Relaxed structures from a DFT study of these cases:
- a 2-atom Zn cluster on graphene
- a single Zn adatom on graphene
- a 3-atom Zn cluster on graphene
- a 4-atom Zn cluster on graphene
- a 5-atom Zn cluster on graphene
- a 6-atom Zn cluster on graphene

They can include metastable forms and reference structures, such as a clean host or a free molecule. Learned potentials proposed many of the starting structures, and made any amorphous part.

A slab (C50Zn), relaxed in r2SCAN+rVV10:
51
Lattice="12.2745 0 0 6.1372 10.63 0 0 0 18.5" pbc="T T F"
C 0 0 1.999
C 2.454 0 1.986
C 4.91 0 1.989
C 7.365 0 2.001
C 9.82 0 2.004
C 1.227 0.709 1.994
C 3.682 0.709 1.988
C 6.137 0.709 1.997
C 8.592 0.709 2.004
C 11.047 0.709 2.003
C 1.228 2.126 1.999
C 3.682 2.126 1.995
C 6.137 2.126 2
C 8.592 2.126 2.004
C 11.047 2.126 2.004
C 2.455 2.835 1.999
C 4.91 2.835 2
C 7.365 2.835 2.004
C 9.82 2.835 2.005
C 12.274 2.835 2.003
C 2.455 4.252 2.003
C 4.91 4.252 2.003
C 7.365 4.252 2.004
C 9.82 4.252 2.004
C 12.274 4.252 2.004
C 3.682 4.961 2.004
C 6.137 4.961 2.004
C 8.592 4.961 2.003
C 11.047 4.961 2.004
C 13.502 4.961 2.004
C 3.682 6.378 2.005
C 6.137 6.378 2.003
C 8.592 6.378 2
C 11.047 6.378 2.001
C 13.502 6.378 2.004
C 4.91 7.087 2.004
C 7.365 7.087 1.999
C 9.819 7.086 1.996
C 12.275 7.087 2.001
C 14.729 7.087 2.005
C 4.91 8.504 2.003
C 7.364 8.504 1.994
C 9.819 8.504 1.989
C 12.274 8.504 1.998
C 14.729 8.504 2.004
C 6.137 9.213 1.999
C 8.592 9.213 1.987
C 11.047 9.213 1.99
C 13.502 9.213 2.001
C 15.957 9.213 2.004
Zn 9.764 9.942 5.265

A slab (C50Zn), relaxed in r2SCAN+rVV10:
51
Lattice="12.2745 0 0 6.1372 10.63 0 0 0 18.5" pbc="T T F"
C 0 0 2.004
C 2.455 0 2
C 4.91 0 1.988
C 7.365 0 1.988
C 9.82 0 2
C 1.227 0.709 2.004
C 3.682 0.709 1.996
C 6.137 0.709 1.988
C 8.592 0.709 1.996
C 11.047 0.709 2.003
C 1.228 2.126 2.004
C 3.682 2.126 2
C 6.137 2.126 1.996
C 8.592 2.126 2
C 11.047 2.126 2.004
C 2.455 2.835 2.004
C 4.91 2.835 2
C 7.365 2.835 2
C 9.82 2.835 2.003
C 12.274 2.835 2.005
C 2.455 4.252 2.004
C 4.91 4.252 2.003
C 7.365 4.252 2.003
C 9.82 4.252 2.004
C 12.274 4.252 2.004
C 3.682 4.961 2.004
C 6.137 4.961 2.004
C 8.592 4.961 2.004
C 11.047 4.961 2.003
C 13.502 4.961 2.003
C 3.682 6.378 2.003
C 6.137 6.378 2.005
C 8.592 6.378 2.003
C 11.047 6.378 2
C 13.502 6.378 2
C 4.91 7.087 2.004
C 7.365 7.087 2.004
C 9.82 7.087 2
C 12.274 7.086 1.996
C 14.73 7.087 2
C 4.91 8.504 2.003
C 7.365 8.504 2.003
C 9.819 8.504 1.996
C 12.274 8.504 1.988
C 14.73 8.504 1.996
C 6.137 9.213 2.004
C 8.592 9.213 2
C 11.047 9.213 1.988
C 13.502 9.213 1.988
C 15.957 9.213 2
Zn 12.28 9.919 5.265

A slab (C50Zn), relaxed in PBEsol:
51
Lattice="12.294 0 0 6.147 10.6469 0 0 0 18.5294" pbc="T T F"
C 0 0 2.007
C 2.459 0 2.003
C 4.917 0 1.992
C 7.377 0 1.991
C 9.835 0 2.003
C 1.23 0.71 2.007
C 3.688 0.71 1.999
C 6.147 0.71 1.991
C 8.606 0.71 1.999
C 11.065 0.71 2.007
C 1.23 2.129 2.007
C 3.688 2.129 2.003
C 6.147 2.13 1.999
C 8.606 2.129 2.003
C 11.065 2.129 2.007
C 2.459 2.839 2.007
C 4.918 2.839 2.003
C 7.377 2.839 2.003
C 9.835 2.839 2.007
C 12.294 2.839 2.008
C 2.459 4.259 2.007
C 4.918 4.259 2.007
C 7.376 4.259 2.007
C 9.835 4.259 2.007
C 12.294 4.259 2.007
C 3.688 4.968 2.007
C 6.147 4.969 2.007
C 8.606 4.968 2.007
C 11.065 4.968 2.007
C 13.524 4.969 2.006
C 3.688 6.388 2.006
C 6.147 6.388 2.008
C 8.606 6.388 2.007
C 11.065 6.388 2.003
C 13.523 6.388 2.003
C 4.918 7.098 2.007
C 7.377 7.098 2.007
C 9.835 7.098 2.003
C 12.294 7.098 1.999
C 14.753 7.098 2.003
C 4.918 8.518 2.006
C 7.376 8.518 2.007
C 9.835 8.518 1.999
C 12.294 8.517 1.991
C 14.753 8.518 1.999
C 6.147 9.227 2.007
C 8.606 9.227 2.003
C 11.065 9.227 1.991
C 13.524 9.227 1.991
C 15.982 9.227 2.003
Zn 12.299 9.935 5.273

A slab (C50Zn), relaxed in rev-vdW-DF2:
51
Lattice="12.3195 0 0 6.1598 10.669 0 0 0 18.5679" pbc="T T F"
C 0 0 2.011
C 2.464 0 2.008
C 4.928 0 1.996
C 7.392 0 1.995
C 9.856 0 2.007
C 1.232 0.711 2.011
C 3.696 0.711 2.003
C 6.16 0.711 1.996
C 8.624 0.711 2.003
C 11.088 0.711 2.011
C 1.232 2.134 2.011
C 3.696 2.134 2.007
C 6.16 2.134 2.003
C 8.624 2.134 2.007
C 11.088 2.134 2.011
C 2.464 2.845 2.011
C 4.928 2.845 2.007
C 7.392 2.845 2.007
C 9.856 2.845 2.011
C 12.32 2.845 2.012
C 2.464 4.268 2.011
C 4.928 4.268 2.011
C 7.392 4.268 2.011
C 9.856 4.268 2.011
C 12.319 4.268 2.011
C 3.696 4.979 2.011
C 6.16 4.979 2.011
C 8.624 4.979 2.011
C 11.088 4.979 2.011
C 13.552 4.979 2.011
C 3.696 6.402 2.01
C 6.16 6.402 2.012
C 8.624 6.402 2.011
C 11.088 6.401 2.007
C 13.552 6.402 2.007
C 4.928 7.113 2.011
C 7.392 7.113 2.011
C 9.856 7.113 2.007
C 12.32 7.112 2.003
C 14.784 7.113 2.007
C 4.928 8.535 2.011
C 7.392 8.535 2.011
C 9.855 8.535 2.003
C 12.319 8.535 1.995
C 14.784 8.535 2.003
C 6.16 9.246 2.011
C 8.624 9.246 2.007
C 11.087 9.246 1.996
C 13.552 9.246 1.995
C 16.015 9.246 2.007
Zn 12.325 9.956 5.284

A slab (C50Zn2), relaxed in r2SCAN+rVV10:
52
Lattice="12.2745 0 0 6.1372 10.63 0 0 0 18.5" pbc="T T F"
C 0 0 2.009
C 2.455 0 2.004
C 4.91 0 1.999
C 7.365 0 2.001
C 9.819 0 2.006
C 1.227 0.709 2.006
C 3.682 0.709 1.996
C 6.137 0.709 1.998
C 8.592 0.709 2.004
C 11.047 0.709 2.009
C 1.227 2.126 2.002
C 3.682 2.126 1.987
C 6.137 2.126 1.993
C 8.592 2.126 2.006
C 11.047 2.126 2.009
C 2.455 2.834 1.992
C 4.91 2.834 1.984
C 7.365 2.835 2
C 9.82 2.835 2.009
C 12.274 2.835 2.006
C 2.455 4.252 1.988
C 4.91 4.252 1.985
C 7.365 4.252 2.002
C 9.819 4.252 2.009
C 12.274 4.252 2.002
C 3.683 4.961 1.984
C 6.138 4.961 1.996
C 8.592 4.961 2.007
C 11.047 4.961 2.006
C 13.502 4.961 1.993
C 3.682 6.378 1.986
C 6.137 6.378 2.001
C 8.592 6.378 2.008
C 11.047 6.378 2.004
C 13.502 6.378 1.988
C 4.91 7.087 1.996
C 7.365 7.087 2.007
C 9.82 7.087 2.007
C 12.274 7.087 1.997
C 14.729 7.087 1.985
C 4.91 8.504 2.003
C 7.365 8.504 2.008
C 9.819 8.504 2.006
C 12.274 8.504 1.999
C 14.729 8.504 1.994
C 6.137 9.213 2.007
C 8.592 9.213 2.007
C 11.047 9.213 2.003
C 13.502 9.213 1.999
C 15.957 9.213 2.001
Zn 4.008 3.427 5.258
Zn 14.756 5.968 5.257

A slab (C50Zn2), relaxed in r2SCAN+rVV10:
52
Lattice="12.2745 0 0 6.1372 10.63 0 0 0 18.5" pbc="T T F"
C 0 0 2.007
C 2.455 0 2.008
C 4.91 0 2.002
C 7.365 0 1.998
C 9.82 0 2.002
C 1.228 0.709 2.01
C 3.682 0.709 2.005
C 6.137 0.708 1.994
C 8.592 0.708 1.997
C 11.047 0.709 2.006
C 1.227 2.126 2.01
C 3.682 2.126 2.001
C 6.137 2.125 1.983
C 8.592 2.126 1.989
C 11.047 2.126 2.007
C 2.455 2.835 2.006
C 4.91 2.834 1.989
C 7.365 2.834 1.977
C 9.819 2.835 2
C 12.275 2.835 2.01
C 2.454 4.252 2.003
C 4.909 4.252 1.984
C 7.365 4.252 1.978
C 9.819 4.252 2.001
C 12.274 4.252 2.01
C 3.682 4.961 1.993
C 6.137 4.961 1.979
C 8.592 4.96 1.992
C 11.047 4.961 2.008
C 13.502 4.961 2.009
C 3.682 6.378 1.993
C 6.137 6.378 1.985
C 8.592 6.378 1.999
C 11.047 6.378 2.009
C 13.502 6.378 2.007
C 4.91 7.087 1.989
C 7.365 7.087 1.996
C 9.819 7.087 2.007
C 12.275 7.087 2.01
C 14.729 7.087 2.002
C 4.91 8.505 1.997
C 7.364 8.504 2.003
C 9.82 8.504 2.008
C 12.275 8.504 2.007
C 14.73 8.504 2.003
C 6.137 9.213 2.003
C 8.592 9.212 2.007
C 11.047 9.213 2.007
C 13.502 9.213 2.004
C 15.957 9.213 2.002
Zn 7.182 3.477 5.315
Zn 5.115 5.621 5.264

A slab (C50Zn2), relaxed in r2SCAN+rVV10:
52
Lattice="12.2745 0 0 6.1372 10.63 0 0 0 18.5" pbc="T T F"
C 0 -0.001 1.993
C 2.455 -0.001 2.001
C 4.91 0 2.007
C 7.365 0 2.008
C 9.819 0 2.002
C 1.228 0.708 1.994
C 3.683 0.708 2.004
C 6.138 0.709 2.008
C 8.592 0.709 2.005
C 11.047 0.708 1.994
C 1.228 2.126 1.994
C 3.682 2.126 2.005
C 6.138 2.126 2.008
C 8.592 2.126 2.002
C 11.047 2.126 1.991
C 2.455 2.834 2
C 4.91 2.834 2.007
C 7.365 2.835 2.004
C 9.819 2.835 1.996
C 12.275 2.835 1.987
C 2.455 4.252 2
C 4.91 4.252 2.006
C 7.365 4.252 2.002
C 9.819 4.253 1.992
C 12.274 4.253 1.985
C 3.683 4.96 2.005
C 6.137 4.961 2.005
C 8.592 4.961 1.996
C 11.047 4.962 1.986
C 13.502 4.961 1.993
C 3.682 6.378 2.004
C 6.137 6.378 2.004
C 8.592 6.378 1.997
C 11.047 6.379 1.992
C 13.502 6.378 1.997
C 4.91 7.087 2.004
C 7.364 7.087 2.001
C 9.819 7.087 1.996
C 12.274 7.087 1.998
C 14.729 7.087 2.003
C 4.91 8.504 2.002
C 7.365 8.504 1.999
C 9.819 8.504 2.001
C 12.274 8.504 2.004
C 14.729 8.504 2.006
C 6.137 9.213 1.998
C 8.592 9.213 2.001
C 11.047 9.213 2.004
C 13.502 9.213 2.007
C 15.957 9.213 2.004
Zn 12.309 1.263 5.27
Zn 11.463 4.078 5.282

A slab (C50Zn2), relaxed in r2SCAN+rVV10:
52
Lattice="12.2745 0 0 6.1372 10.63 0 0 0 18.5" pbc="T T F"
C 0 0 1.994
C 2.455 0 1.983
C 4.91 0 1.991
C 7.365 0 2.003
C 9.82 0 2.005
C 1.228 0.709 1.989
C 3.683 0.709 1.984
C 6.137 0.709 1.998
C 8.592 0.709 2.007
C 11.047 0.709 2.002
C 1.227 2.126 1.996
C 3.683 2.127 1.986
C 6.137 2.126 1.999
C 8.592 2.126 2.008
C 11.047 2.126 2.005
C 2.455 2.835 1.992
C 4.91 2.835 1.993
C 7.365 2.835 2.005
C 9.82 2.835 2.009
C 12.275 2.834 2.003
C 2.455 4.252 2
C 4.91 4.252 1.998
C 7.365 4.252 2.005
C 9.82 4.252 2.009
C 12.275 4.252 2.006
C 3.682 4.961 2
C 6.137 4.961 2.003
C 8.592 4.961 2.007
C 11.047 4.96 2.008
C 13.502 4.961 2.005
C 3.682 6.378 2.003
C 6.137 6.378 2.001
C 8.592 6.378 2.003
C 11.047 6.378 2.007
C 13.502 6.378 2.007
C 4.91 7.087 2.001
C 7.365 7.086 1.999
C 9.819 7.086 2.003
C 12.274 7.087 2.006
C 14.729 7.087 2.005
C 4.91 8.504 1.998
C 7.364 8.503 1.991
C 9.82 8.504 1.996
C 12.274 8.504 2.004
C 14.729 8.504 2.005
C 6.137 9.212 1.992
C 8.592 9.212 1.988
C 11.047 9.213 1.997
C 13.502 9.213 2.005
C 15.957 9.212 2.003
Zn 3.279 1.315 5.306
Zn 7.417 9.807 5.259

A slab (C50Zn2), relaxed in PBEsol:
52
Lattice="12.294 0 0 6.147 10.6469 0 0 0 18.5294" pbc="T T F"
C 0 0 2.012
C 2.459 0 2.007
C 4.918 0 2.002
C 7.376 0 2.004
C 9.835 0 2.009
C 1.23 0.71 2.009
C 3.688 0.71 1.999
C 6.147 0.71 2.001
C 8.606 0.71 2.007
C 11.065 0.71 2.012
C 1.229 2.129 2.005
C 3.688 2.129 1.99
C 6.147 2.129 1.996
C 8.606 2.129 2.009
C 11.065 2.129 2.013
C 2.459 2.839 1.995
C 4.918 2.839 1.987
C 7.376 2.839 2.003
C 9.835 2.839 2.012
C 12.294 2.839 2.009
C 2.459 4.259 1.991
C 4.918 4.259 1.988
C 7.377 4.259 2.005
C 9.835 4.259 2.012
C 12.294 4.259 2.006
C 3.688 4.969 1.987
C 6.147 4.969 1.999
C 8.606 4.969 2.01
C 11.065 4.969 2.009
C 13.523 4.969 1.996
C 3.688 6.389 1.99
C 6.147 6.388 2.004
C 8.606 6.388 2.011
C 11.065 6.388 2.007
C 13.523 6.389 1.991
C 4.918 7.098 2
C 7.376 7.098 2.01
C 9.835 7.098 2.011
C 12.294 7.098 2
C 14.753 7.099 1.988
C 4.918 8.518 2.006
C 7.376 8.518 2.011
C 9.835 8.518 2.009
C 12.294 8.518 2.003
C 14.753 8.518 1.997
C 6.147 9.227 2.011
C 8.606 9.227 2.01
C 11.065 9.227 2.006
C 13.523 9.227 2.002
C 15.982 9.227 2.004
Zn 4.014 3.433 5.266
Zn 14.78 5.977 5.266

A slab (C50Zn2), relaxed in rev-vdW-DF2:
52
Lattice="12.3195 0 0 6.1598 10.669 0 0 0 18.5679" pbc="T T F"
C 0 0 2.016
C 2.464 0 2.012
C 4.928 0 2.009
C 7.392 0 2.011
C 9.855 0 2.014
C 1.232 0.711 2.012
C 3.696 0.711 2.006
C 6.159 0.711 2.008
C 8.624 0.712 2.013
C 11.088 0.711 2.016
C 1.232 2.134 2.006
C 3.696 2.134 1.994
C 6.16 2.134 2.002
C 8.624 2.134 2.014
C 11.088 2.134 2.015
C 2.464 2.845 1.996
C 4.928 2.844 1.992
C 7.391 2.845 2.009
C 9.856 2.845 2.016
C 12.319 2.845 2.01
C 2.463 4.268 1.99
C 4.928 4.267 1.991
C 7.392 4.268 2.01
C 9.855 4.268 2.015
C 12.319 4.268 2.006
C 3.696 4.978 1.988
C 6.16 4.978 2.003
C 8.624 4.98 2.015
C 11.087 4.979 2.012
C 13.551 4.979 1.996
C 3.695 6.401 1.991
C 6.159 6.401 2.008
C 8.624 6.403 2.017
C 11.088 6.402 2.012
C 13.552 6.402 1.995
C 4.927 7.112 2.003
C 7.391 7.112 2.015
C 9.856 7.113 2.016
C 12.32 7.113 2.006
C 14.784 7.114 1.992
C 4.928 8.534 2.01
C 7.391 8.535 2.017
C 9.855 8.536 2.016
C 12.32 8.535 2.009
C 14.784 8.536 2.002
C 6.159 9.246 2.015
C 8.623 9.246 2.016
C 11.088 9.246 2.013
C 13.552 9.247 2.008
C 16.016 9.247 2.009
Zn 4.079 3.351 5.493
Zn 14.705 6.104 5.542

A slab (C50Zn3), relaxed in r2SCAN+rVV10:
53
Lattice="12.2745 0 0 6.1372 10.63 0 0 0 18.5" pbc="T T F"
C 0 0 2.005
C 2.455 0.001 2
C 4.91 0 2.005
C 7.365 0 2.011
C 9.82 0 2.01
C 1.227 0.709 2.005
C 3.682 0.709 2.005
C 6.137 0.709 2.009
C 8.592 0.709 2.01
C 11.047 0.709 2.008
C 1.227 2.126 2.007
C 3.683 2.126 2.007
C 6.137 2.126 2.005
C 8.592 2.126 2.004
C 11.047 2.126 2.005
C 2.455 2.834 2.008
C 4.91 2.834 2.005
C 7.365 2.834 1.998
C 9.82 2.834 1.999
C 12.274 2.835 2.005
C 2.455 4.252 2.007
C 4.91 4.252 1.999
C 7.364 4.252 1.987
C 9.82 4.251 1.988
C 12.275 4.252 1.999
C 3.682 4.96 2.005
C 6.137 4.96 1.989
C 8.592 4.96 1.984
C 11.047 4.96 1.989
C 13.502 4.961 2.005
C 3.682 6.378 2.005
C 6.137 6.378 1.988
C 8.592 6.378 1.982
C 11.048 6.378 1.987
C 13.502 6.378 2.005
C 4.909 7.087 1.999
C 7.364 7.087 1.984
C 9.82 7.087 1.984
C 12.275 7.087 1.999
C 14.729 7.086 2.008
C 4.91 8.504 2.004
C 7.364 8.505 1.987
C 9.82 8.505 1.988
C 12.274 8.504 2.004
C 14.729 8.504 2.011
C 6.137 9.213 1.999
C 8.592 9.213 1.989
C 11.047 9.213 1.999
C 13.502 9.213 2.01
C 15.957 9.212 2.01
Zn 7.323 5.467 5.252
Zn 10.016 5.731 5.252
Zn 8.441 7.931 5.251

A slab (C50Zn3), relaxed in r2SCAN+rVV10:
53
Lattice="12.2745 0 0 6.1372 10.63 0 0 0 18.5" pbc="T T F"
C 0 0 1.999
C 2.455 -0.001 1.989
C 4.91 0 1.999
C 7.365 0 2.01
C 9.82 0 2.01
C 1.227 0.708 1.988
C 3.682 0.708 1.988
C 6.137 0.708 2.004
C 8.592 0.708 2.01
C 11.047 0.709 2.004
C 1.227 2.126 1.984
C 3.683 2.126 1.984
C 6.137 2.126 1.999
C 8.592 2.126 2.008
C 11.047 2.126 1.999
C 2.455 2.835 1.982
C 4.91 2.835 1.988
C 7.364 2.834 2.005
C 9.819 2.834 2.005
C 12.274 2.835 1.988
C 2.455 4.253 1.984
C 4.911 4.253 1.989
C 7.365 4.252 2.005
C 9.819 4.252 2.005
C 12.274 4.253 1.989
C 3.683 4.961 1.988
C 6.138 4.961 1.999
C 8.592 4.961 2.007
C 11.046 4.961 1.999
C 13.501 4.961 1.988
C 3.682 6.378 1.999
C 6.137 6.378 2.005
C 8.592 6.378 2.007
C 11.047 6.378 2.005
C 13.502 6.378 1.999
C 4.909 7.087 2.005
C 7.365 7.086 2.007
C 9.819 7.087 2.007
C 12.275 7.087 2.005
C 14.729 7.087 2.004
C 4.91 8.504 2.008
C 7.364 8.504 2.005
C 9.82 8.504 2.005
C 12.275 8.504 2.008
C 14.73 8.504 2.01
C 6.137 9.213 2.005
C 8.592 9.212 1.999
C 11.047 9.212 2.005
C 13.502 9.213 2.01
C 15.957 9.213 2.01
Zn 2.458 1.28 5.252
Zn 3.8 3.615 5.252
Zn 13.381 3.61 5.252

A slab (C50Zn3), relaxed in r2SCAN+rVV10:
53
Lattice="12.2745 0 0 6.1372 10.63 0 0 0 18.5" pbc="T T F"
C 0 0 2
C 2.455 0 1.993
C 4.909 0 1.988
C 7.366 -0.001 1.992
C 9.82 0 1.999
C 1.228 0.709 1.996
C 3.681 0.709 1.987
C 6.137 0.709 1.99
C 8.593 0.708 1.993
C 11.047 0.709 1.999
C 1.227 2.126 1.996
C 3.682 2.126 1.988
C 6.137 2.127 1.989
C 8.593 2.126 1.994
C 11.047 2.126 1.998
C 2.454 2.835 1.996
C 4.909 2.835 1.99
C 7.365 2.835 1.993
C 9.82 2.835 1.999
C 12.274 2.834 2
C 2.455 4.252 2.004
C 4.91 4.252 2.001
C 7.365 4.253 2.002
C 9.82 4.252 2.004
C 12.275 4.252 2.005
C 3.682 4.961 2.006
C 6.137 4.961 2.006
C 8.592 4.961 2.006
C 11.047 4.961 2.006
C 13.502 4.961 2.007
C 3.682 6.378 2.01
C 6.137 6.378 2.01
C 8.592 6.378 2.008
C 11.047 6.378 2.005
C 13.502 6.378 2.007
C 4.91 7.087 2.01
C 7.365 7.087 2.008
C 9.82 7.087 2.004
C 12.274 7.086 2.002
C 14.729 7.087 2.009
C 4.91 8.504 2.008
C 7.365 8.504 2.005
C 9.819 8.504 1.996
C 12.275 8.504 1.994
C 14.73 8.504 2.004
C 6.137 9.213 2.005
C 8.592 9.213 1.998
C 11.046 9.212 1.99
C 13.502 9.212 1.995
C 15.957 9.213 2.004
Zn 7.474 1.649 5.256
Zn 4.769 1.754 5.286
Zn 12.166 9.993 5.288

A slab (C50Zn3), relaxed in PBEsol:
53
Lattice="12.294 0 0 6.147 10.6469 0 0 0 18.5294" pbc="T T F"
C 0 0 2.008
C 2.459 0.001 2.003
C 4.918 0 2.009
C 7.377 0 2.014
C 9.835 0 2.014
C 1.229 0.71 2.008
C 3.688 0.71 2.008
C 6.147 0.71 2.012
C 8.606 0.71 2.013
C 11.064 0.71 2.012
C 1.229 2.13 2.01
C 3.688 2.129 2.011
C 6.147 2.129 2.008
C 8.606 2.129 2.007
C 11.065 2.129 2.008
C 2.459 2.839 2.011
C 4.918 2.839 2.008
C 7.377 2.839 2.002
C 9.835 2.839 2.002
C 12.294 2.839 2.008
C 2.459 4.259 2.01
C 4.917 4.258 2.003
C 7.376 4.258 1.991
C 9.836 4.258 1.991
C 12.294 4.259 2.002
C 3.688 4.968 2.008
C 6.146 4.968 1.992
C 8.606 4.968 1.987
C 11.065 4.968 1.992
C 13.524 4.969 2.008
C 3.688 6.388 2.008
C 6.146 6.388 1.991
C 8.606 6.388 1.985
C 11.065 6.388 1.991
C 13.524 6.388 2.008
C 4.917 7.098 2.002
C 7.376 7.099 1.987
C 9.836 7.099 1.987
C 12.294 7.098 2.002
C 14.753 7.098 2.012
C 4.918 8.518 2.007
C 7.376 8.519 1.991
C 9.836 8.518 1.991
C 12.294 8.518 2.007
C 14.753 8.517 2.014
C 6.147 9.228 2.002
C 8.606 9.228 1.992
C 11.065 9.228 2.003
C 13.523 9.227 2.013
C 15.982 9.227 2.013
Zn 7.334 5.476 5.26
Zn 10.032 5.74 5.26
Zn 8.454 7.944 5.26

A slab (C50Zn3), relaxed in rev-vdW-DF2:
53
Lattice="12.3195 0 0 6.1598 10.669 0 0 0 18.5679" pbc="T T F"
C 0 0 2.013
C 2.464 0 2.007
C 4.927 0 2.013
C 7.391 0 2.019
C 9.855 0.001 2.019
C 1.232 0.711 2.013
C 3.696 0.712 2.013
C 6.16 0.711 2.017
C 8.623 0.711 2.018
C 11.088 0.711 2.017
C 1.232 2.134 2.016
C 3.696 2.134 2.016
C 6.159 2.134 2.013
C 8.624 2.134 2.011
C 11.088 2.134 2.013
C 2.464 2.845 2.017
C 4.928 2.845 2.013
C 7.391 2.845 2.006
C 9.856 2.845 2.006
C 12.32 2.845 2.013
C 2.464 4.268 2.016
C 4.928 4.268 2.007
C 7.392 4.267 1.993
C 9.856 4.268 1.994
C 12.32 4.267 2.007
C 3.696 4.979 2.013
C 6.16 4.979 1.995
C 8.623 4.979 1.988
C 11.088 4.979 1.995
C 13.551 4.979 2.013
C 3.696 6.402 2.013
C 6.159 6.401 1.994
C 8.624 6.401 1.984
C 11.088 6.401 1.993
C 13.552 6.401 2.013
C 4.928 7.113 2.006
C 7.391 7.112 1.988
C 9.856 7.113 1.988
C 12.32 7.113 2.006
C 14.783 7.113 2.017
C 4.928 8.535 2.011
C 7.391 8.535 1.993
C 9.856 8.536 1.994
C 12.32 8.535 2.011
C 14.784 8.536 2.019
C 6.16 9.246 2.006
C 8.623 9.246 1.995
C 11.088 9.246 2.006
C 13.552 9.246 2.018
C 16.016 9.247 2.018
Zn 7.223 5.441 5.414
Zn 10.155 5.665 5.414
Zn 8.496 8.093 5.414

A slab (C50Zn4), relaxed in r2SCAN+rVV10:
54
Lattice="12.2745 0 0 6.1372 10.63 0 0 0 18.5" pbc="T T F"
C -0.001 0 2.014
C 2.454 -0.001 2.004
C 7.364 -0.001 1.979
C 9.819 -0.001 1.999
C 1.228 0.709 2.012
C 3.682 0.709 1.992
C 6.137 0.708 1.979
C 8.594 0.709 1.986
C 11.047 0.709 2.01
C 1.227 2.126 2.013
C 3.681 2.126 1.995
C 6.136 2.126 1.981
C 8.591 2.126 1.989
C 11.046 2.126 2.011
C 2.455 2.835 2.007
C 4.91 2.836 1.987
C 7.365 2.836 1.984
C 9.82 2.835 2.003
C 12.275 2.835 2.015
C 2.455 4.252 2.008
C 4.909 4.253 1.99
C 7.364 4.253 1.992
C 9.819 4.252 2.008
C 12.274 4.252 2.014
C 3.683 4.962 2
C 6.138 4.962 1.991
C 8.593 4.962 2.004
C 11.048 4.961 2.012
C 13.503 4.961 2.012
C 3.682 6.378 2.003
C 6.137 6.378 2.002
C 8.592 6.378 2.008
C 11.047 6.378 2.007
C 13.502 6.378 2.005
C 4.91 7.087 2.005
C 7.366 7.087 2.008
C 9.821 7.087 2.006
C 12.275 7.087 1.999
C 14.73 7.087 2
C 4.909 8.504 2.008
C 7.364 8.504 2.012
C 9.819 8.503 2.001
C 12.274 8.503 1.984
C 14.729 8.503 1.991
C 6.138 9.213 2.012
C 8.592 9.213 2.007
C 11.048 9.211 1.987
C 13.503 9.212 1.981
C 15.958 9.213 2
C 11.045 10.628 1.981
Zn 5.128 0.811 5.212
Zn 7.641 1.591 5.2
Zn 5.657 3.618 5.296
Zn 13.301 9.419 5.322

A slab (C50Zn4), relaxed in r2SCAN+rVV10:
54
Lattice="12.2745 0 0 6.1372 10.63 0 0 0 18.5" pbc="T T F"
C -0.001 -0.001 2.013
C 2.454 -0.001 2.008
C 4.909 -0.001 1.998
C 7.363 -0.001 1.999
C 9.818 -0.001 2.01
C 1.228 0.709 2.012
C 3.683 0.709 2.007
C 6.138 0.71 2.004
C 8.593 0.709 2.009
C 11.048 0.709 2.013
C 1.226 2.125 2.008
C 3.682 2.125 2.011
C 6.136 2.126 2.012
C 8.591 2.125 2.012
C 11.046 2.126 2.009
C 2.456 2.835 2.007
C 4.911 2.835 2.013
C 7.366 2.836 2.014
C 9.82 2.835 2.008
C 12.276 2.835 2.003
C 2.454 4.251 1.998
C 4.909 4.252 2.012
C 7.364 4.252 2.013
C 9.819 4.251 2
C 12.273 4.251 1.987
C 3.683 4.961 2.004
C 6.138 4.961 2.014
C 8.594 4.961 2.005
C 11.048 4.962 1.982
C 13.503 4.961 1.982
C 3.681 6.377 1.999
C 6.136 6.378 2.013
C 8.591 6.377 2
C 11.046 6.378 1.967
C 13.501 6.378 1.966
C 4.91 7.087 2.009
C 7.366 7.087 2.01
C 9.821 7.087 1.983
C 12.276 7.088 1.957
C 14.73 7.087 1.982
C 4.909 8.503 2.01
C 7.364 8.503 2.01
C 9.819 8.504 1.988
C 12.273 8.504 1.966
C 14.729 8.503 1.989
C 6.138 9.213 2.014
C 8.593 9.213 2.004
C 11.048 9.214 1.981
C 13.503 9.213 1.982
C 15.958 9.213 2.004
Zn 12.771 5.673 5.383
Zn 10.836 7.368 5.382
Zn 13.268 8.198 5.382
Zn 12.291 7.08 7.506

A slab (C50Zn4), relaxed in r2SCAN+rVV10:
54
Lattice="12.2745 0 0 6.1372 10.63 0 0 0 18.5" pbc="T T F"
C -0.001 0 1.997
C 2.454 -0.001 1.985
C 4.908 -0.001 2
C 7.363 -0.001 2.015
C 9.818 0 2.014
C 1.228 0.709 1.977
C 3.683 0.709 1.982
C 6.138 0.709 2.007
C 8.593 0.709 2.015
C 11.048 0.71 2.003
C 1.226 2.126 1.96
C 3.681 2.126 1.968
C 6.136 2.125 2.003
C 8.591 2.126 2.013
C 11.046 2.126 1.995
C 2.455 2.835 1.953
C 4.911 2.835 1.986
C 7.365 2.835 2.01
C 9.82 2.835 2.006
C 12.275 2.835 1.975
C 2.454 4.251 1.966
C 4.909 4.252 1.993
C 7.364 4.252 2.011
C 9.819 4.251 2.007
C 12.273 4.251 1.982
C 3.683 4.961 1.986
C 6.138 4.961 2.007
C 8.593 4.961 2.012
C 11.048 4.961 2
C 13.503 4.961 1.98
C 3.682 6.378 2.003
C 6.136 6.377 2.011
C 8.591 6.378 2.013
C 11.046 6.377 2.007
C 13.501 6.378 1.999
C 4.911 7.087 2.011
C 7.366 7.087 2.014
C 9.821 7.087 2.012
C 12.276 7.087 2.008
C 14.73 7.087 2.006
C 4.909 8.503 2.014
C 7.364 8.503 2.009
C 9.818 8.504 2.009
C 12.274 8.504 2.013
C 14.729 8.504 2.014
C 6.138 9.213 2.008
C 8.593 9.213 2.002
C 11.048 9.213 2.009
C 13.503 9.213 2.015
C 15.958 9.214 2.015
Zn 1.137 1.587 5.384
Zn 3.577 2.397 5.393
Zn 13.931 4.105 5.383
Zn 2.114 2.698 7.507
